Calculated properties

gaseous IrCl(OH) (name: chloro(hydroxo)iridium) was studied in CCSD(T)//ωB97X-D3(BJ) (remark: not checked against measurements), where its vertical electron affinity EA_v equals 2.38 eV, its adiabatic electron affinity equals 2.58 eV and its first VDE of the corresponding monoanion equals 2.69 eV. gaseous ReMe3 (name: trimethylrhenium) was studied in B2GP-PLYP-D3(BJ)//ωB97X-D3(BJ) (remark: not checked against measurements; spin-contaminated), where its vertical electron affinity EA_v equals 0.11 eV. gaseous GeF4 (name: germanium tetrafluoride) was studied in ωB97M-V//ωB97X-D3(BJ) (remark: not checked against measurements), where its vertical electron affinity EA_v equals 0.20 eV, its adiabatic electron affinity equals 1.50 eV and its first VDE of the corresponding monoanion equals 3.68 eV. Within ωB97M-V//ωB97X-D3(BJ), gaseous Fe(C4H6)(CO)2 (name: (butadiene)dicarbonyliron) (remark: not checked against measurements; a ground state's spin is unsure; spin-contaminated) is found to have a vertical electron affinity EA_v of 1.03 eV. gaseous Co(EtCp)2 (name: bis(ethylcyclopentadienyl)cobalt) was studied in B2GP-PLYP-D3(BJ)//ωB97X-D3(BJ) (remark: not checked against measurements), where its vertical electron affinity EA_v equals 0.43 eV, its adiabatic electron affinity equals 0.78 eV and its first VDE of the corresponding monoanion equals 1.35 eV. Within ωB97M-V//ωB97X-D3(BJ), gaseous WCl5(NHMe2) (name: pentachloro(dimethylamine)tungsten) (remark: not checked against measurements) is found to have a vertical electron affinity EA_v of 3.08 eV, an adiabatic electron affinity of 3.37 eV and a first VDE of the corresponding monoanion of 3.57 eV. gaseous Cu(OH)(dmap) (name: (1-dimethylamino-2-propoxo)(hydroxo)copper) was studied in PBE0-D3(BJ)//ωB97X-D3(BJ) (remark: not checked against measurements; the double hybrid and the other functionals disagree), where its vertical electron affinity EA_v equals 0.79 eV, its EA_ad (rearranged anion structure) equals 1.61 eV and its vertical detachment energy of the isomerized anion equals 2.91 eV. gaseous WFCl3 (name: trichlorofluorotungsten) was studied in CCSD(T)//ωB97X-D3(BJ) (remark: not checked against measurements; spin-contaminated), where its vertical electron affinity EA_v equals 1.38 eV.